Calculated properties

Compound; Space group; Theory; Lowest direct band-to-band transition energy minus band gap in DD-r2SCANH [eV]
KTlBr4; Pnna; DD-r2SCANH with spin-orbit coupling; 0.00